Calculated properties

HSE06 run on CsClF (I4/mmm), (110) face, film 12.0 angstroms in thickness finished: computed minimum direct band gap = 4.930 eV
r2SCAN run on ScYAsSb (R3m) finished: computed energy gap = 0.00 eV